* tetragonal gold thorium nitride (AuThN) (space group P4/nmm): DFT (r2SCAN) formation energy -1.43 eV per atom
* Mn2ZnC (space group P63/mmc): DFT (r2SCAN) formation energy -0.08 eV per atom